First-principles data

1. T-phase (P42/nmc) ZrO2 (101) film with 6 layers of metal ions and vacuum on both sides, 1 aluminum in place of zirconium with 1 fluorine in place of oxygen per 45 Å² cell, second cation layer, clean, Miller indices from a 3.6×3.6×5.2 Å cell: one-shot HSE06 on r2SCAN+rVV10 orbitals and geometries (remark: not checked against measurements) E_sol(Al) per Al, corundum and HF absorbed, monoclinic ZrO2 and H2O expelled -0.072 eV per Al
2. unsupported 6-cation-layer HfO2 (001) slab cleaved from the antipolar Pbca phase, orientation given for a 10.0 × 5.2 × 5.0 Å bulk cell, uncapped, aluminum doping in the second cation plane, 2 Al in place of Hf with 1 oxygen vacancy per 52 Å² cell: r2SCAN+rVV10 (remark: not checked against measurements; includes a move of the O vacancy to the surface) solution energy relative to corundum and monoclinic HfO2 0.543 eV per Al, doping-induced change in the vacuum level difference (dopant-side surface minus opposite surface) 1.08 eV
3. unsupported (10-10) nanosheet of 6 cation layers taken from the wurtzite polymorph of GaN (P6_3mc), 1 Al_Ga in a bare 2×1 cell of 33 Å², dopants in the innermost layers: LDA on r2SCAN+rVV10 geometries (remark: not checked against measurements) solution energy (taking up wurtzite AlN and giving off wurtzite GaN) 0.061 eV per Al, magnitude of the change in the vacuum-level step ΔE_vac due to doping 0.01 eV